DFT (PBE) predicts that LaCo2B (space group P6222) has a largest local spin magnetic moment μ_spin of 0.000 μ_B.